Simulation summary

Crystal, System, Theory, Remark, Result
uncovered (010) surface of beta-phase Ga₂O₃, "etch step CH2F2(g) → CH2F (on 1 O) + F (on 2 Ga), with the surface's O-Ga formed (CH2F2 breaking its C-F bond), in-plane cell area of 1.37 nm²", rev-vdW-DF2//r²SCAN+rVV10, "not checked against measurements; the surface is metastable, as it has a lower form", pre-reaction adsorption energy (negative = favorable) -0.62 eV; energy of reaction (infinitely separated reactants to product) -2.11 eV
(101) surface of α-cristobalite SiO₂ with 4.9 Q³ silanols per nm², "reaction O-Si(SiCl3)Cl2* + N2H4 → O-Si(SiCl3)Cl(NHNH2)* + HCl (co-reactant's ligand exchange; following O-H* + Si2Cl6 → O-Si(SiCl3)Cl2* + HCl; the grafted Si is bonded to one O of the surface; SiCl3 = trichlorosilyl), simulation cell of area 1.63 nm²", HSE06-D3(BJ)//r²SCAN+rVV10 with a ωB97M-V cluster correction, not checked against measurements, "adsorption energy prior to reaction (negative values indicate binding) -1.00 eV; ΔE_rxn (separated reactants → separated products) 0.02 eV; ΔE (separated reactants → adsorbed products, before desorption) -0.22 eV; gaseous product desorption energy 0.25 eV"
Cl-terminated Si(100)-(2×1) (one Cl per dimer atom), "etch step (*Si)2(*SiCl)Si• + PF5(g) → (*Si)2(*SiCl)SiF + PF4(g) (the dangling bond taking F from PF5), in-plane cell area of 1.18 nm²", r²SCAN+rVV10, not checked against measurements, pre-reaction adsorption energy (negative = favorable) -0.23 eV; ΔE (separated reactants → separated products) -0.18 eV; energy of the adsorbed products relative to the separated reactants -0.45 eV; desorption energy of the gas-phase product 0.27 eV
clean Ge(111)-(2×2) adatom reconstruction, "reaction SiH3CH3(g) → SiH3* + CH3* (dissociative adsorption; SiH3 goes to the Ge rest atom and CH3 to the Ge adatom) at an adatom and the nearest rest atom (bare Ge and bare Ge), surface supercell of 1.66 nm²", HSE06-D3(BJ)//r²SCAN+rVV10, not checked against measurements, "adsorption energy prior to reaction, negative for binding -0.46 eV; E_rxn (product vs. separated reactants) -1.09 eV"
"Si0.5Ge0.5(100)-(2×1), with one Cl on each dimer atom", "etch step (*Si)2(*SiCl)GeCl + HCl(g) → (*Si)(*SiCl)GeCl2 + *SiH (HCl breaking the Ge-Si back bond), at the Ge that starts bonded to Cl at 2.16, Si at 2.40, Si at 2.41 and Si at 2.46 Å, whose 2.41 Å bond breaks, 1.22 nm² cell", RPBE//r²SCAN+rVV10, not checked against measurements; one random arrangement of the alloy, pre-reaction adsorption energy (negative = favorable) 0.07 eV; energy of reaction (infinitely separated reactants to product) 1.02 eV
α-AlF3(11-20), "ligand transfer F* + AlCl(CH3)2 → CH3* + AlFCl(CH3), which hands CH3 to a top Al atom (originally bonded to 5 F), 1.39 nm² cell", HSE06-D3(BJ)//r²SCAN+rVV10, not checked against measurements, "pre-reaction adsorption energy, negative for a bound state -2.26 eV; ΔE_rxn (separated reactants → separated products) -0.16 eV; reaction energy before product desorption, relative to the separated reactants -2.39 eV; E_des of the gaseous product 2.23 eV"
LiF (100), "ligand transfer F* + In(CH3)3 → CH3* + InF(CH3)2, which hands CH3 to a top Li atom (originally bonded to 5 F), cell area 1.18 nm²", ωB97M-V//r²SCAN+rVV10, not checked against measurements, "pre-reaction adsorption energy, negative for a bound state -0.73 eV"
bare GaP(110), "etch step *GaCl2 + HCl(g) → *GaCl2-Cl + H (on 1 P), where Cl is shared with Ga (HCl splitting its H-Cl bond; once the site has reacted with 2 HCl), 1.25 nm² cell", rev-vdW-DF2//r²SCAN+rVV10, not checked against measurements, "pre-reaction adsorption energy, negative for a bound state -0.58 eV; product energy with respect to the separated reactants -0.81 eV"
glassy AlOF, "ligand transfer F* + Si(CH3)3(NMe2) → NMe2* + SiF(CH3)3, which hands NMe2 to a top Al atom (originally bonded to 4 F and 2 O), cell area 1.39 nm²", r²SCAN+rVV10, not checked against measurements; one site of one small amorphous model; the starting site has a lower form, "pre-reaction adsorption energy, negative for a bound state -0.74 eV; ΔE_rxn (separated reactants → separated products) -0.36 eV; reaction energy before product desorption, relative to the separated reactants -1.54 eV; E_des of the gaseous product 1.18 eV"
ML WSe₂, "etch step O3(g) → O (on 1 Se) + O2 (near the surface, with no covalent bond to it) (O3 breaking its O-O bond), cell area 1.51 nm²", RPBE//r²SCAN+rVV10, not checked against measurements, "pre-reaction adsorption energy, negative for a bound state 0.04 eV"
"hydroxylated monoclinic HfO2(-111), with 2.3 terminal OH and 2.3 bridging OH per nm²", "reaction OH* + N2H4 → NHNH2* + H2O (surface group's replacement), 1.31 nm² cell", HSE06-D3(BJ)//r²SCAN+rVV10, not checked against measurements, "adsorption energy prior to reaction (negative values indicate binding) -1.72 eV; ΔE_rxn (separated reactants → separated products) -0.20 eV; ΔE (separated reactants → adsorbed products, before desorption) -0.90 eV; gaseous product desorption energy 0.71 eV"
clean (001)-oriented slab of monoclinic ZrO₂, "etch step CF3I(g) → CF3 (on 1 O and 1 Zr) + I (on 2 Zr), with the surface's O-Zr formed (CF3I breaking its C-I bond), cell area 1.07 nm²", rev-vdW-DF2//r²SCAN+rVV10, "not checked against measurements; the surface is metastable, as it has a lower form", "pre-reaction adsorption energy, negative for a bound state -0.56 eV; product energy with respect to the separated reactants -2.24 eV"
InF₃ (011̄2), "ligand transfer F* + SOCl2 → Cl* + SOFCl, which hands Cl to a top In atom (originally bonded to 6 F), cell area 1.17 nm²", r²SCAN+rVV10, not checked against measurements, "pre-reaction adsorption energy, negative for a bound state -0.63 eV; ΔE_rxn (separated reactants → separated products) -0.37 eV; reaction energy before product desorption, relative to the separated reactants -0.63 eV; E_des of the gaseous product 0.26 eV"
pristine Cu(110) surface, "reaction AlMe3 → AlMe2* + Me* (dissociative adsorption), surface supercell of 1.08 nm²", rev-vdW-DF2//r²SCAN+rVV10, not checked against measurements, "adsorption energy prior to reaction, negative for binding -1.28 eV; E_rxn (product vs. separated reactants) -1.22 eV"
amorphous InGaZnO₄ with a surface OH density of 6.9 nm⁻², "reaction O-ZnCl* + H2O → O-Zn(OH)* + HCl (co-reactant's ligand exchange; following O-H* + ZnCl2 → O-ZnCl* + HCl; the grafted Zn is bonded to one O and one OH of the surface), simulation cell of area 1.16 nm²", r²SCAN+rVV10, not checked against measurements; one patch of a glass that a learned potential made, adsorption energy prior to reaction (negative values indicate binding) -1.15 eV; ΔE_rxn (separated reactants → separated products) 1.33 eV; reaction energy from separated reactants to separated products at the most favorable site found 0.83 eV
(0001)-oriented beta-Si₃N₄ with surface concentrations of 6.0 NH₂/nm2 and 6.0 NH/nm2, "reaction N-H* + SiH2Me2 → N-SiHMe2* + H2 (first ligand exchange), simulation cell of area 1.50 nm²", HSE06-D3(BJ)//r²SCAN+rVV10 with a ωB97M-V cluster correction, not checked against measurements, "adsorption energy prior to reaction (negative values indicate binding) -0.39 eV; ΔE_rxn (separated reactants → separated products) -0.78 eV; ΔE (separated reactants → adsorbed products, before desorption) -0.85 eV; gaseous product desorption energy 0.07 eV"